Calculated properties

At the r²SCAN+D3(BJ) level, Rb2NaRhBr6 (space group P-3m1) shows a mean high-frequency relative permittivity of 3.328 and a static refractive index n(0) averaged over directions of 1.824.
At the PET-MAD-S 1.6 (machine-learned potential) level, tetragonal TaNbPd$_2$ (space group P4mm) shows a formation energy per atom of -0.36 eV atom⁻¹.
According to hybrid DFT (HSE06), cubic MnCoNiCd (space group F$\bar{4}$3m) has a C44 of 74.93 GPa, a maximum site-projected spin moment of 4.221 μB, a Poisson's ratio (Voigt–Reuss–Hill average) of 0.192, a longitudinal sound velocity v$_l$ (polycrystalline) of 3.002 km s⁻¹, a transverse sound velocity v$_t$ of the polycrystalline aggregate of 1.853 km s⁻¹ and a Debye temperature (elastic) of 249.1 K.
At the DFT (r2SCAN) level, monoclinic NaAlSe$_2$ (space group C2) (uniaxially strained by +2.4% along [010], zero transverse strain) (remark: without LO-TO splitting) shows a maximum zone-center phonon frequency (no LO-TO splitting) of 443 1/cm.